Simulation summary

Q: What does r²SCAN+rVV10 give for a surface Mo atom (bonded to H and 10 Mo, and to Si of the adsorbate; level with the adsorbate-free surface's top heavy atom; one of 2 alike) beside intact adsorbed SiH2(NEt2)2 on bare (110)-oriented molybdenum surface (surface coverage 0.65 nm⁻²) (remark: at best metastable, as a reacted form is lower)?
A: The length of the Mo–H bond is 1.83 Å, the length of the shortest molybdenum–molybdenum bond is 2.66 Å, the length of the longest molybdenum–molybdenum bond is 3.21 Å and the Mo–Si bond length to the adsorbate is 2.49 Å.